Calculated properties

Cl-doped Σ5 (210)[001] symmetric tilt grain boundary in fcc Rh, number of solute atoms per unit GB area = 1.24 nm⁻² by RPBE (remark: the same calculation in r2SCAN missed its lab check) → lowest segregation energy E_seg,min with respect to the most stable solute site in bulk Rh (negative if bound) -1.45 eV